DFT results

Q: What does SevenNet-0 (machine-learned potential) give for a (100)-oriented surface of LaIrGe$_2$Si (I4mm) (6.6 Å film)?
A: The surface energy is 0.9 J m-2.